crystal, theory, result
"In for Si in plane 2 (site 4, with 1 Mo and 2 Si as neighbours) at a contact of amorphous Mo0.33Si0.67 on Si, sample 1", "PET-MAD (a learned potential, unrelaxed)", segregation energy relative to the bulk -0.213 eV
"carbon hopping from O-site NH via Si⁴⁺ to O, around site 12 (Si-O-Si angles 138° and 133°) in model B of the Si(001)/SiO2 interface strained by -3.0%", PET-MAD (a learned potential), energy of formation relative to the atom in the silicon crystal 3.33 eV; reaction energy of the hop 1.29 eV
W Σ17(410) GB with interstitial O at site 1, PET-MAD (a learned potential), GB segregation energy E_seg per defect -4.18 eV; excess volume 0.382 Å
HF2Si-OSiF3 molecule, "OrbMol (a learned potential, on PBE0 structures)", Si–O bond strength 6.415 eV; ΔE for the reaction with a CF radical -0.905 eV